rev-vdW-DF2 gives Zr substituting for one Ta atom at a depth of 2.2 Å in Ta(110) a h_Zr above the clean-surface top atomic plane of -2.22 Å, an off-site relaxation distance of zirconium of 0.02 Å, a shortest d(Zr–Ta) of 2.85 Å, a Bader charge on Zr of 0.85 e and a max. host atom displacement of 0.09 Å.

rev-vdW-DF2 predicts that an ordered monolayer of the alkyne C6H10 (R-C≡CH → RCC* + ½ H2, R = butyl) on bare Ir(111) (3.93 molecules per nm², 1 per cell) (remark: this kind of calculation missed its lab check; such tilts were far too large) has a tilt angle of the tails relative to the surface normal of 48 deg.

rev-vdW-DF2 predicts that the reaction 2 Ni(acac)2(g) + 7 Al(C2H5)3(g) → Ni2Al3(s) + 4 Al(C2H5)2(acac)(g) + 13 C2H4(g) + 13/2 H2(g) (acac: acetylacetonate) (remark: this method missed its lab check, putting depositions too far uphill) has an electronic energy of reaction of -0.71 eV, a Gibbs free energy change at 200 °C for gaseous reactants and products each at 1 bar of -10.97 eV, a Gibbs free energy change at 300 °C for gaseous reactants and products each at 1 bar of -12.74 eV and a Gibbs free energy change at 400 °C for gaseous reactants and products each at 1 bar of -14.50 eV.

RPBE predicts that Co in P6_3/mmc (stretched equally in all directions within (10-10), thickness unconstrained) (remark: past the first instability in PBEsol) has a mean in-plane true stress σ∥ (biaxial ε = 8%) of 17.0 GPa, a mean in-plane true stress σ∥ (biaxial ε = 8.5%) of 17.2 GPa, a mean in-plane true stress σ∥ (biaxial ε = 9%) of 17.0 GPa, a mean in-plane true stress σ∥ (biaxial ε = 9.2%) of 15.0 GPa, a mean in-plane true stress σ∥ (biaxial ε = 9.5%) of 15.4 GPa and a mean in-plane true stress σ∥ (biaxial ε = 10%) of 16.0 GPa.

TASK on r2SCAN geometries gives AlAs:Be (F-43m, [Be] = 1.4×10²¹ cm⁻³, 6.25% of the Al sublattice) (neutral dopants on a regular lattice, r2SCAN cell of the dopant-free crystal, SOC off) (remark: not checked against measurements) a Fermi energy below the valence band edge for jellium doping of the pure host to the same hole density of 0.231 eV.

HSE gives an iron–zinc defect pair (Fe_{Ga}–Zn_{Ga}) in monoclinic Ga2O3 (charge -1, spin 5/2, on the Ga site with 4 O at a mean 1.84 Å and the Ga site with 6 O at a mean 2.00 Å, about C1 symmetry, nucleus: O with 2 Ga at 1.84 to 1.94 Å and 1 Fe at 1.97 Å, 1.97 Å from the atom with the most spin) a smallest-magnitude principal value of the ¹⁷O hyperfine tensor of -9.14 MHz, a principal component of A(¹⁷O) with the second-largest magnitude of -11.6 MHz, a principal component of A(¹⁷O) with the largest absolute value of -17.9 MHz and a core correction A1c to the ¹⁷O Fermi-contact hyperfine coupling of 3.35 MHz.

r²SCAN predicts that Ru in Fm-3m (relaxed [111] tensile loading at a fixed hydrostatic pressure of 4 GPa, with the pressurized crystal as the stress and strain reference) (remark: not checked against measurements; in r2SCAN an instability sets in before the peak) has an ideal tensile strength (ITS, first local maximum in true stress) of 55.4 GPa and an engineering tensile strain at peak stress of 20 %.

GGA-PBEsol predicts that the band of the Si-H stretch of SiH bonded to three Ge (one mode per cell) at the reacting site before the step H* + H* → H2(g) (at neighbouring atoms of two dimers in one row (Si-H and Si-H)) on otherwise clean Si0.25Ge0.75(001)-2×1 (cell area 2.5 nm²) (remark: not checked against measurements) has an infrared band strength per cell for out-of-plane polarisation of 14 km/mol.

r2SCAN + one-dimensional multiphonon theory with HSE06 coupling predicts that magnesium substituting for tin in tetragonal rutile SnO2 (net spin moment: 1 μB for charge -1, 0 μB for charge -2) (remark: from an extrapolated curve; near or past the s-wave limit, so it only shows fast capture; such values missed their lab check badly, and real capture can be far faster) has a σp(T = 300 K) for direct multiphonon capture of a hole at a defect of charge -2 of 2.7e-13 cm².

ωB97M-V/SMD//B3LYP-D4 with no outer waters predicts that the aqueous conversion of [Ga(CH2N5)(CH3N5)(OH)2(H2O)] (trigonal bipyramidal, singlet, ligand bound by 2 ring N, protonated at ring N) to [Ga(CH2N5)(CH3N5)(OH)2] (tetrahedral, singlet, ligand bound by 2 ring N, protonated at ring N) (balanced by liquid water; ligand, in any protonation state: 5-aminotetrazolate) (remark: not checked against measurements) has a standard-state Gibbs free energy change (25 °C) of -7.1 kJ/mol.

r2SCAN+rVV10 gives platinum substituting for cadmium in CdMg3Te4 in P-43m (atomically ordered alloy) a Bader charge of the Pt atom in charge state -1 of -0.40 e and a Bader charge of the Pt atom in charge state -2 of -0.86 e.

HSE predicts that an N dangling bond (back-bonded to two Si atoms) with added H near the Si3N4/Si(001) interface (at a depth of 0.1 Å in amorphous Si3N4 from interface 2) (remark: one site in one model) has a net spin moment of the cell at charge 0 of 0.00 Bohr magnetons.

binary-encounter-Bethe (BEB) theory on G0W0 levels//ωB97X-D3(BJ) predicts that gaseous InH(OH) (name: hydrido(hydroxo)indium) (remark: not checked against measurements) has an electron energy E_max at peak ionization cross section of 80 eV.

PBE0-D3(BJ)//ωB97X-D3(BJ) gives the insertion channel of the gas-phase GeH2 + NbF5 reaction leading to Nb(GeH2F)F4 (remark: the same calculation in ωB97M-V missed its lab check on transition metals' reaction enthalpies; the bond is only partly broken in the product) a reaction enthalpy ΔHr (298 K) of -92.4 kJ/mol.

rev-vdW-DF2 predicts that the reaction AlH3(N(CH3)3)* → AlH3* + N(CH3)3* on Al-terminated Al3Ta(110) precovered with 15.1 F per nm² (surface cell area 1.4 nm²) (remark: this method missed its lab check on clean surfaces' barriers; the layer has a lower arrangement that the search missed; the surface itself rearranges; counts from the reactant's rearranged layer; the top may be too high, as its layer is in a higher form than the reactant's; the search may have missed a lower arrangement of the layer; may include a further rebuilding of the surface; any barrier to entering the layer is left out; only an estimate, as no saddle converged) has a transition-state energy relative to the gas-phase reactant of -0.54 eV.

r2SCAN+rVV10 predicts that the reaction N-H* + AlH3(NEtMe2) → N-AlH2(NEtMe2)* + H2 (first ligand exchange) on AlN(10-10) slab whose top Al atoms each carry one NH2 and whose top N atoms each carry one H (0.93 nm² supercell) (remark: this method missed its lab check on barriers; a higher saddle may lie on the way) has an Ea (from the adsorbed state) of 0.82 eV, a ΔE‡ relative to separated reactants of -0.19 eV and an E(TS) − E(adsorbed products) of 0.88 eV.

GGA-PBEsol predicts that the band of the scissor of CH2 bonded to C and Ru (mixed with the antisymmetric deformation of CH3 bonded to C; 2 modes per cell) at the reacting site after the step Ru(dmbd)(CO)3 → Ru(dmbd)(CO)2* + CO (dmbd = 2,3-dimethylbutadiene) on β-Si3N4(0001) with NH2 and NH coverages of 6.0 and 6.0 nm⁻² (cell area 1.5 nm²) (remark: such values missed their lab check in r2SCAN+rVV10; the product may have lower forms) has an ω_harm (intensity-weighted mean) of 1432 cm⁻¹.

HISS gives phosphorus substituting for silicon in sinoite (Si2N2O) (net spin moment: 0 μB for charge +1, 1 μB for charge 0) (remark: one charge is never the lowest (negative U)) a configuration coordinate displacement ΔQ for the +1/0 transition of 3.02 amu^½ Å and a maximum atomic displacement between charge states +1 and 0 of 0.50 Å.

RPBE on r2SCAN geometries gives niobium interstitial in amorphous Ru37Ta37N26 (optimized from starting points in the largest free-volume pockets, avg. over sites) (remark: not checked against measurements; a learned potential made the glass) a solution energy relative to bulk Nb of 0.11 eV.

HSE06 ΔSCF on r2SCAN+rVV10 geometries gives a C atom (in C3H7O; bonded to H, O and 2 C) of the adsorbed product of the step Ti(OiPr)4 → Ti(OiPr)3* + OiPr* on clean wurtzite ZnO(10-10) (0.75 nm⁻² coverage) (remark: its lab check passed, but had no case like this; the product may have lower forms) a binding energy Eb of the carbon 1s level with respect to the vacuum level of the surface without adsorbates (calibrated to one measured line) of 290.92 eV.

DD-PBE0 on HSE06 geometries predicts that vanadium substituting for hafnium in HfSiO4 in I4_1/amd (q = -2, S = 3/2, approximately C_2v symmetry) has a summed spin population Σρ(Hf) of 0.01 electrons, a summed spin population Σρ(O) of 0.23 electrons, a summed spin population Σρ(Si) of 0.02 electrons and a summed spin population Σρ(V) of 2.73 electrons.

HSE06 on r2SCAN+rVV10 geometries gives vacancy-compensated Zr-doped AlN in the layered hexagonal phase, kept flat, with 6.25% Zr and 2.08% vacancies per cation site (on a wurtzite-phase (0001) template at +2% epitaxial strain, single quasirandom Al44Zr3N48 supercell) (remark: not checked against measurements) an energy difference from the wurtzite film, E − E_film(wurtzite) of 196.7 meV per formula unit.

r²SCAN predicts that an H atom (of a hydroxyl; nearest O at 0.977 and 1.96 Å; its O has Zn at 1.98 Å (which has 3 O), Zn at 2.00 Å (4 O)) at interstitial H (charge -1; as a hydroxyl; nearest metals Zn at 2.2 Å, Zn at 2.5 Å, Ga at 2.5 Å, Ga at 2.7 Å and Ga at 2.7 Å) in a-GaZnO (Ga:Zn = 2:1) (remark: such values missed their lab check, which had only other elements; a learned potential made the glass; the structure isn't a minimum in HSE06; metals trap two of the electrons; includes a lasting rearrangement of the glass) has a ²H QCC (C_Q) of 0.256 MHz and a quadrupolar asymmetry parameter ηQ of 0.06.

HSE predicts that a magnesium–oxygen defect pair (Mg_{Si}–O_{C}) in 4H-SiC (charge-state-specific ground-state geometry) (remark: not checked against measurements) has a trap level Et − Ev (1+/0) of 0.36 eV, a shift per unit pressure of the (+1/0) defect level measured from the valence band edge, ET − EV of 0 meV/GPa and a ∂(E_CBM − ε(+1/0))/∂P of 2 meV/GPa.